DFT (PBE) gives trigonal BiGeS7Sb3 in P3m1, trigonal a mean electron effective mass of 0.23 m_e. GLLB-SC gives CaCd2P2 in P-3m1 (-1% biaxial strain in the (0001) plane) a mean electron effective mass of 0.19 m_e. DFT (PBEsol) gives tetragonal CaGa2Se4 in I-4, tetragonal a mean electron effective mass of 0.24 m_e. DFT-LDA predicts that monoclinic H4KN2Rb in Pm, monoclinic has a mean electron effective mass of 0.39 m_e.